Computed values

formula; space group; case; functional; remark; result
reaction HF + Ge(OH)₂(SiH₃)₂ → GeF(OH)₂(SiH₃) + SiH₄ in aqueous solution; -; 1 M in pure H2O, no dissociation, no explicit solvent waters; DLPNO-CCSD(T)/CBS//B3LYP-D4 plus ωB97M-V/SMD solvation; "checked against only a few measurements; the continuum hydrates HF too weakly"; ΔrG(25 °C) -65.0 kJ mol⁻¹
Lu2Ni2In; Cmmm; r2SCAN structure, axes c < a < b; PBEsol + Boltzmann transport with a constant mean free path; not checked against measurements; "transverse ordinary magnetoresistance Δρ/ρ0 (three-axis mean, B × mean free path = 100 T·nm) 1.9 %; transverse ordinary magnetoresistance Δρ/ρ0 (three-axis mean, B × mean free path = 1000 T·nm) 48 %; orbital Δρ/ρ (B ∥ I, three-axis average, Bℓ = 100 T nm) 0.78 %; orbital Δρ/ρ (B ∥ I, three-axis average, Bℓ = 1000 T nm) 15 %"
gaseous HO2⁻; -; singlet, anion of: hydroperoxyl radical; ωB97X-D3(BJ); -; "harmonic vibrational frequency of mode 1 of 3 (ascending order) 864 cm-1; harmonic vibrational frequency of mode 2 of 3 (ascending order) 1183 cm-1; harmonic vibrational frequency of mode 3 of 3 (ascending order) 3822 cm-1"
a-In–Ga–Zn–O with cation ratio In:Ga:Zn = 2:1:2; -; Ga atom (bonded to 4 O at 1.82 to 1.87 Å), no defects, quench #1; r²SCAN with semicore states; "such values missed their lab check; a learned potential made the glass"; ⁷¹Ga quadrupole coupling constant (C_Q) 11.9 MHz
aniline adsorbed on bare TiN(111), ending in Ti; -; non-dissociative adsorption, θ = 1.08 nm⁻²; vdW-DF2; "the same calculation in r2SCAN+rVV10 missed its lab check; the program warned about an electronic state"; E_ads (negative for stable adsorption) -2.60 eV
the gas-phase dissociation MoO2Cl(NH2)⁺ → MoO2Cl⁺ + NH2; -; -; ωB97M-V//ωB97X-D3(BJ); not checked against measurements; dissociation energy D_0 2.93 eV
a-InGaZnO₄ cooled at a rate of 270 × 10¹² K/s; -; "O atom (bonded to 2 In and 1 Ga; 3.75 Å from the defect) at interstitial H (charge +1; as a hydroxyl; nearest metals Zn at 2.4 Å, Zn at 2.5 Å, Zn at 2.6 Å, Ga at 2.6 Å and In at 2.6 Å)"; LAK on r²SCAN geometries; "such values missed their lab check; a learned potential made the glass"; nuclear quadrupole coupling constant C_Q of ¹⁷O 2.94 MHz
monoclinic Sc₃RhC₄; C2/m, No. 12; r2SCAN cell and atomic positions, with b > a > c; LAK; -; vF (Fermi-surface average) 3.66 ×10⁵ m/s